Computed values

When a bilayer of SnSSe (S-Sn-Se from the bottom) on ZrSe2 midway between AbC AbC and AbC BcA stacking (sites lettered from the bottom, anions in capitals, strained to a common lattice) is calculated with r2SCAN+rVV10 (remark: not checked against measurements), the energy relative to AbC AbC stacking is 25.53 meV per unit cell, the interlayer spacing between the facing atomic planes is 3.183 Å and the electrostatic potential step (vacuum above minus below) is 268.7 mV. When a parallel bilayer of CdI2-type ZnBr2 on SnSe2 in AbC CaB stacking (sites lettered from the bottom, anions in capitals, strained to a common lattice) is calculated with HSE06-D3(BJ) on r2SCAN+rVV10 geometries (remark: not checked against measurements; sensitive to the layer spacing, which this method didn't relax), the energy relative to AbC AbC stacking is 90.10 meV per unit cell.